Calculated properties

1. YAl3N4 (Cm), Ce on Al's site, an ordered alloy, on the 2a site with 4 N neighbours at a mean 1.96 Å: r2SCAN Bader charge on Ce for defect charge state q = +1 2.02 e, Bader charge on Ce for defect charge state q = 0 1.79 e, Bader charge on Ce for defect charge state q = -1 1.47 e
2. gaseous NbPhCl4, name: tetrachloro(phenyl)niobium: binary-encounter-Bethe (BEB) theory on Hartree-Fock orbitals with an ωB97M-V threshold (remark: not checked against measurements) σ_ion (total, electron impact, 70 eV) 27.4 Å², σ_ion (total, electron impact, 100 eV) 26.6 Å², σ_ion (total, electron impact, 200 eV) 21.0 Å², σ_ion (total, electron impact, 500 eV) 12.3 Å², σ_ion (total, electron impact, 1000 eV) 7.42 Å²
3. ZrHfO4 (Pc, no. 7), pair made of hydrogen in an interstitial position and a titanium atom occupying a hafnium lattice site (H(i)–Ti(Hf)), polar orthorhombic phase, Hf and Zr in alternate (001) planes, charge -2, spin 1/2, about C1 symmetry, nucleus: O with 1 Ti at 2.05 Å, 2 Zr at 2.06 to 2.09 Å and 1 H at 2.32 Å, 2.05 Å from the atom with the most spin: HSE06 ¹⁷O isotropic hyperfine coupling constant 3.45 MHz, anisotropic ¹⁷O hyperfine coupling constant b (A∥ = a + 2b) -0.93 MHz, nuclear quadrupole coupling constant of ¹⁷O 1.35 MHz, EFG asymmetry parameter η 0.55, Voronoi spin population of the atom -0.003 electrons, s contribution to the site's PAW-sphere spin magnetisation -0.001 electrons
4. elementary step CCHCHCHCO* + * → CCHCHCHC* + O* on Pt(111): RPBE//rev-vdW-DF2 activation energy (Ea) relative to the adsorbed reactant state 2.28 eV
5. tetragonal Al3Ru2 (I4/mmm, no. 139), vacancy-mediated migration of yttrium, on Al's site, paired with a vacancy of Al: optB86b-vdW on r2SCAN geometries (remark: not checked against measurements; an upper bound; activation energies built on it missed their lab check) Em in the (001) plane 1.58 eV, upper limit on the migration energy for diffusion in all three dimensions 3.67 eV, highest saddle-point energy for solute jumps, relative to the most stable solute–vacancy pair 0.32 eV
6. reaction Cu(CH3CH(CH2)CH3)* + H* → Cu* + CH3CH(CH3)CH3* on Al/Cu-terminated θ-CuAl2(101): rev-vdW-DF2 (remark: the barrier may be far too high, as the path may not begin at the reactant's lowest pose; the path may not begin at the reactant's pose) Cu–C distance in the transition state, breaking bond 2.14 Å, C–H distance in the transition state, forming bond 1.82 Å, rigid-slab imaginary frequency at the first-order saddle point, given as a positive number 588 cm-1, net Bader charge of the adsorbate at the transition state -0.95 e, ZPE(TS) − ZPE(reactant state) -0.01 eV
7. In-Zn-O in the amorphous phase (In:Zn at. ratio 2:1), O atom (bonded to 4 In; 3.75 Å from the defect) at an O vacancy (charge +2; the missing O was bonded to 3 In; nearest metals In at 2.0 Å, In at 2.0 Å, In at 2.2 Å, In at 3.4 Å and In at 3.4 Å): r2SCAN (remark: not checked against measurements; a learned potential made the glass; without the cell's charged background, about 0.2 eV higher per unit of positive charge; with the core hole its sign may differ) initial-state O 1s core-level binding energy shift relative to the O average in the defect-free film 0.01 eV, ΔEB(O 1s, initial state) with respect to the same site in the defect-free cell -0.23 eV
8. cubic BN, antisite boron on the nitrogen sublattice (BN), charge -1, spin 1/2, about C3v symmetry, nucleus: N with 4 B at 1.54 to 1.59 Å, 2.51 Å from the atom with the most spin, mean of 3 alike: DD-PBE0 on HSE06 geometries ¹⁴N Fermi contact hyperfine constant 9.52 MHz, axial part b of the ¹⁴N hyperfine interaction (A∥ = a_iso + 2b) 2.14 MHz, ¹⁴N quadrupole coupling constant e²qQ/h -0.21 MHz, Voronoi spin population of the atom 0.036 electrons
9. cubic BAs (F-43m, no. 216), under a constant hydrostatic pressure of 8 GPa, in tension along [100], other stresses relaxed, stress and strain counted from the hydrostatic state: r2SCAN enthalpy per atom at 30% tensile strain relative to zero strain 883.2 meV per atom, enthalpy per atom at 32.5% tensile strain relative to zero strain 1003.5 meV per atom, enthalpy per atom at 35% tensile strain relative to zero strain 1122.3 meV per atom, enthalpy per atom at 37.5% tensile strain relative to zero strain 1235.9 meV per atom
10. gaseous CuHCp(OH): ωB97X-D3(BJ) magnitude of the dipole moment 2.77 D
11. monoclinic HfO2 (P21/c), C on O's site next to Zr on Hf's site, charge -1, spin 1/2, on the O site with 4 Hf at a mean 2.20 Å, about C1 symmetry: PBEsol on HSE06 geometries (remark: this charge is never the stable one) spin population summed over all C atoms 0.64 electrons, spin population summed over all Hf atoms 0.10 electrons, spin population summed over all O atoms 0.23 electrons, spin population summed over all Zr atoms 0.03 electrons
12. first Si-N cleavage intermediate (silicon nitride cluster model Si(NH2)(OH)2-NH2, etching species H2F3⁻, aqueous), 3 further explicit waters, etchant at 1 mol/L, associative path; at this point: adduct: ωB97M-V/SMD//B3LYP-D4 Si(central)–N(leaving) Wiberg index 0.82, partial charge on the central Si from IAO population analysis 1.84 e, IAO atomic charge on the departing N atom -1.05 e, Wiberg index of the Si–F bond just formed 0.47